Simulation summary

[r2SCAN] Sc3CO2 (P63/mmc, No. 194), (0001) surface plane: surface energy σ = 0.81 J m-2